Y3AlO6 in Cmc21 by DFT-r2SCAN → square root of the a-axis mean-square displacement of O at 298 K 0.079 angstrom, root-mean-square displacement of oxygen atoms along b at 298 K 0.076 angstrom, rms vibrational amplitude of oxygen in the c direction at 298 K 0.073 angstrom